DFT results

Q: What does ωB97M-V/SMD//B3LYP-D4 give for the first intermediate in the aqueous cleavage of the Ge-H bond of GeH3-H by OH⁻ with N(CH3)4⁺ (3 further explicit waters, etchant at 1 mol/L, its parts already together, associative path; at this point: adduct)?
A: The Ge-H Wiberg bond order (bond to the leaving group) is 0.76, the intrinsic atomic orbital charge on the central Ge is 0.49 e, the intrinsic atomic orbital charge on the leaving H is -0.26 e and the Ge-O Wiberg bond order (new bond) is 0.28.